{"compound": "NbSeCl₃", "space_group": "P2/c", "method": "DFT (PBE)", "calculated density [g/cc]": 3.02, "signed distance to the hull of all other phases (positive above) [meV per atom]": -4, "energy of cohesion [eV atom⁻¹]": 3.96}
{"compound": "lanthanum tungsten nitride La₃WN₅", "space_group": "I4/mcm", "method": "DFT (r2SCAN)", "calculated density [g/cc]": 7.82, "energy of cohesion [eV atom⁻¹]": 6.29}
{"compound": "Hf3Zr3Te6S4", "space_group": "R-3m", "system": "no spin", "method": "r2SCAN+rVV10", "calculated density [g/cc]": 6.92, "energy of cohesion [eV atom⁻¹]": 5.38, "density of states at the Fermi level [per eV per atom]": 0.35}
{"compound": "cobalt ruthenium phosphide Co₃RuP₂", "space_group": "Pmn2₁", "method": "r2SCAN+rVV10", "calculated density [g/cc]": 8.48, "signed distance to the hull of all other phases (positive above) [meV per atom]": 21, "energy of cohesion [eV atom⁻¹]": 5.26, "density of states at the Fermi level [per eV per atom]": 0.33}
{"compound": "sodium niobium oxide NaNb₄O₁₀", "space_group": "Cmmm", "method": "DFT (r2SCAN)", "calculated density [g/cc]": 4.70, "energy of cohesion [eV atom⁻¹]": 6.46, "density of states at the Fermi level [per eV per atom]": 0.17}
{"compound": "sodium beryllium chromium fluoride NaBeCrF₅", "space_group": "C2/c", "method": "r2SCAN+U", "calculated density [g/cc]": 3.08, "signed distance to the hull of all other phases (positive above) [meV per atom]": 19}
{"compound": "Fe3ScO6", "space_group": "R3", "method": "DFT (r2SCAN)", "calculated density [g/cc]": 4.92, "signed distance to the hull of all other phases (positive above) [meV per atom]": 39, "energy of cohesion [eV atom⁻¹]": 5.70}
{"compound": "ordered Te₄I₀.₅Br₀.₅", "space_group": "P1", "method": "optB86b-vdW", "calculated density [g/cc]": 5.96}
{"compound": "zinc nickel cobalt oxide ZnNi₂Co₂O₈", "space_group": "Imm2", "method": "r2SCAN+U", "calculated density [g/cc]": 5.59, "signed distance to the hull of all other phases (positive above) [meV per atom]": 67}
{"compound": "MgTiSeCl3", "space_group": "P3m1", "method": "r2SCAN+U+rVV10", "calculated density [g/cc]": 3.15}
{"compound": "orthorhombic CaCsI₃", "method": "r2SCAN+rVV10", "calculated density [g/cc]": 4.13, "signed distance to the hull of all other phases (positive above) [meV per atom]": 15, "energy of cohesion [eV atom⁻¹]": 3.31, "experiment": "density = 4.1 g/cm³ (single crystal)"}
{"compound": "S3O4Br6", "space_group": "C2", "method": "r2SCAN+D4", "calculated density [g/cc]": 3.15, "signed distance to the hull of all other phases (positive above) [meV per atom]": 114}
{"compound": "hafnium titanium nickel silicide HfTiNi₂Si₂", "space_group": "P2₁/m", "method": "DFT (PBE)", "calculated density [g/cc]": 7.92, "energy of cohesion [eV atom⁻¹]": 5.92, "density of states at the Fermi level [per eV per atom]": 0.15}
{"compound": "AlOBr", "space_group": "P2₁/c", "method": "r2SCAN+D4", "calculated density [g/cc]": 3.20}
{"compound": "MnBF₅", "space_group": "P-1", "method": "r2SCAN+U", "calculated density [g/cc]": 3.07}
{"compound": "HfSe₂O₆", "space_group": "P2₁/c", "method": "r2SCAN+rVV10", "calculated density [g/cc]": 5.15, "signed distance to the hull of all other phases (positive above) [meV per atom]": 34, "energy of cohesion [eV atom⁻¹]": 5.05}
{"compound": "Na₃BF₄I₂", "space_group": "P2₁", "method": "DFT (PBE)", "calculated density [g/cc]": 3.05, "energy of cohesion [eV atom⁻¹]": 3.94}
{"compound": "gadolinium aluminum iodide GdAlI", "space_group": "P-3m1", "method": "r2SCAN+rVV10", "calculated density [g/cc]": 5.66, "energy of cohesion [eV atom⁻¹]": 4.18, "density of states at the Fermi level [per eV per atom]": 0.27}
{"compound": "Bi8B27O36F9", "space_group": "P1", "system": "no spin", "method": "r2SCAN+rVV10", "calculated density [g/cc]": 4.24, "energy of cohesion [eV atom⁻¹]": 6.10}
{"compound": "lithium cobalt vanadium oxide LiCoVO₄", "space_group": "Imma", "method": "r2SCAN+U+rVV10", "calculated density [g/cc]": 4.31, "signed distance to the hull of all other phases (positive above) [meV per atom]": -7, "experiment": "LiCoVO4 (spinel, Fd-3m): density = 4.24 g/cm³ (powder, X-ray density, X-ray diffraction)"}
{"compound": "half-Heusler PdMnSb", "method": "DFT (r2SCAN)", "calculated density [g/cc]": 7.87, "signed distance to the hull of all other phases (positive above) [meV per atom]": -70, "energy of cohesion [eV atom⁻¹]": 3.77, "density of states at the Fermi level [per eV per atom]": 0.30}
{"compound": "lead gold sulfide PbAu₂S₂", "space_group": "P4₁2₁2", "method": "r2SCAN+rVV10", "calculated density [g/cc]": 9.27, "signed distance to the hull of all other phases (positive above) [meV per atom]": 11, "energy of cohesion [eV atom⁻¹]": 3.67}
{"compound": "AlBO3", "space_group": "P21/c", "method": "DFT (r2SCAN)", "calculated density [g/cc]": 3.69, "energy of cohesion [eV atom⁻¹]": 6.58}
{"compound": "Rb2MgVCl6", "space_group": "Pmma", "method": "DFT (r2SCAN)", "calculated density [g/cc]": 2.90, "signed distance to the hull of all other phases (positive above) [meV per atom]": 2, "energy of cohesion [eV atom⁻¹]": 3.68}
{"compound": "Nb₂Cs₅S₄Br₉", "space_group": "Immm", "method": "DFT (PBE)", "calculated density [g/cc]": 3.80, "signed distance to the hull of all other phases (positive above) [meV per atom]": -14, "energy of cohesion [eV atom⁻¹]": 3.47}
{"compound": "lutetium indium selenide Lu₃InSe₆", "space_group": "C2/m", "method": "r2SCAN+rVV10", "calculated density [g/cc]": 7.69, "energy of cohesion [eV atom⁻¹]": 4.95}
{"compound": "Pa-Ti compound Pa₂Ti", "space_group": "R-3m", "method": "DFT (PBE)", "calculated density [g/cc]": 12.61, "signed distance to the hull of all other phases (positive above) [meV per atom]": 60, "energy of cohesion [eV atom⁻¹]": 6.33, "density of states at the Fermi level [per eV per atom]": 2.10}
{"compound": "sodium indium chromium fluoride NaIn₂CrF₆", "space_group": "Fm-3m", "method": "DFT (PBE)", "calculated density [g/cc]": 4.42, "signed distance to the hull of all other phases (positive above) [meV per atom]": -2, "energy of cohesion [eV atom⁻¹]": 3.99}
{"compound": "YTaN2", "space_group": "P63/mmc", "method": "DFT (r2SCAN)", "calculated density [g/cc]": 10.26, "signed distance to the hull of all other phases (positive above) [meV per atom]": 24, "energy of cohesion [eV atom⁻¹]": 7.05, "density of states at the Fermi level [per eV per atom]": 0.02}
{"compound": "lithium silicide LiSi", "space_group": "P4/mmm", "method": "DFT (r2SCAN)", "calculated density [g/cc]": 2.12, "signed distance to the hull of all other phases (positive above) [meV per atom]": 65, "energy of cohesion [eV atom⁻¹]": 3.26, "density of states at the Fermi level [per eV per atom]": 0.24, "experiment": "LiSi (I41/a): density = 1.852 g/cm³"}
{"compound": "gallium hafnium oxide Ga₂HfO₄", "space_group": "P2/m", "method": "DFT (r2SCAN)", "calculated density [g/cc]": 6.35, "energy of cohesion [eV atom⁻¹]": 5.93}
{"compound": "LiSbO₂", "space_group": "Pc", "method": "DFT (PBE)", "calculated density [g/cc]": 3.79, "energy of cohesion [eV atom⁻¹]": 4.23}